Computed values

Compound  Case  Functional  Remark  ⁷¹Ga quadrupole coupling constant (C_Q) [MHz]
non-crystalline InGaZnO4 formed by cooling at 3 kelvin per picosecond  Ga atom (bonded to 4 O; 3.60 Å from the defect) at an O vacancy holding one H (charge +1; as H on metal; the missing O was bonded to 3 In; nearest metals In at 2.1 Å, In at 2.1 Å, In at 2.2 Å, Zn at 2.9 Å and Ga at 3.4 Å)  HSE06 on r²SCAN geometries  such values missed their lab check; a learned potential made the glass  12.1